First-principles data

formula	symmetry	case	method	remark	result
clean Cu(110) surface	-	surface unit cell of 0.72 nm²	r2SCAN+rVV10	-	work function Φ 4.54 eV
an adlayer of OH on Ru/Si-terminated CsCl-type RuSi(110)	-	0.97 nm² cell	rev-vdW-DF2	the surface itself rearranges	eΦ at an adsorbate coverage of 14.4 per nm² 4.70 eV; average QTAIM (Bader) charge per adsorbate at 14.4 nm⁻² -0.72 e
H adsorbed on clean Mo(110), coverage 3.6 nm⁻²	-	surface unit cell of 0.84 nm²	rev-vdW-DF2//r2SCAN+rVV10	r2SCAN+rVV10 missed its lab check on level shifts	work function Φ 4.79 eV; work function change relative to the unmodified surface 0.02 eV
TiN	Fm-3m	free-standing 1.21 nm diameter [110] nanowire, 36 atoms per repeat, as Ti18N18	PBEsol on rescaled r2SCAN geometries	this method missed its lab check on elements' work functions	work function 4.03 eV